Calculated properties

clean Si(001)-2×1 with a single Sn atom immediately beneath the site, reaction BH3(g) → BH2* + H* (dissociative adsorption) at the two atoms of one dimer (bare Si and bare Si), 2.36 nm² simulation cell
functional: r²SCAN+rVV10
new B-Si bond length in the product: 1.94 Å
new H-Si bond length in the product: 1.50 Å

clean Si(001)-2×1, reaction BH3(g) → BH2* + H* (dissociative adsorption) at facing atoms of two dimer rows (bare Si and bare Si), 2.36 nm² cell
functional: r²SCAN+rVV10
remark: the path was followed in a higher electronic state
new B-Si bond length in the product: 2.01 Å
new H-Si bond length in the product: 1.49 Å

clean Si(001)-2×1, reaction BH3(g) → BH2* + H* (dissociative adsorption; BH2 goes to the Si atom and H to the P atom) at the two atoms of one dimer (bare Si and bare P), 2.36 nm² cell
functional: r²SCAN+rVV10
new B-Si bond length in the product: 1.97 Å
new H-P bond length in the product: 1.42 Å

Si<sub>0.75</sub>Ge<sub>0.25</sub>(001)-(2×1), clean surface, reaction BH3(g) → BH2* + H* (dissociative adsorption) at the two atoms of one dimer (bare Si and bare Si), 2.41 nm² simulation cell
functional: r²SCAN+rVV10
remark: one random arrangement of the alloy
new B-Si bond length in the product: 1.94 Å
new H-Si bond length in the product: 1.50 Å

H-terminated Si(001)-(2×1) apart from the reaction site, with one C atom in the nearest equivalent top-layer site not bonded to the reaction site, reaction B2H6(g) → BH3* + BH3(g) (dissociative adsorption) at the two atoms of one dimer (bare Si and bare Si), 2.36 nm² simulation cell
functional: r²SCAN+rVV10
new B-Si bond length in the product: 2.26 Å

2×1-reconstructed Si(001), otherwise H-terminated, reaction B2H6(g) → BH3* + BH3(g) (dissociative adsorption; one BH3 stays on the Si atom) at the two atoms of one dimer (bare Si and bare Ge), 2.36 nm² simulation cell
functional: r²SCAN+rVV10
new B-Si bond length in the product: 2.12 Å